Simulation summary

Compound, Case, Method, Remark, log10 relative uptake rate of the hydroxylated SiGe surface with respect to SiO2 at 250 °C, log10 relative uptake rate of the hydroxylated SiGe surface with respect to SiO2 at 400 °C, log10 relative uptake rate of the hydroxylated SiGe surface with respect to SiO2 at 550 °C
"Si0.5Ge0.5(100), with OH on each dimer's Si and H on its Ge, on alternate sides of the row versus amorphous SiO2 with 4.1 OH per nm²", "initial uptake of MoOCl4 with no inhibitor, precursor partial pressure 10 Pa", transition-state theory on HSE06-D3(BJ)//r2SCAN+rVV10 (no better than guessing on published processes), "r2SCAN+rVV10 missed its lab check on sticking probabilities; first steps on ideal surfaces, not a film's selectivity; one patch of a glass that a learned potential made; the slab has a lower form; this approach missed its lab check on selectivity", 1.1, 1.9, 2.4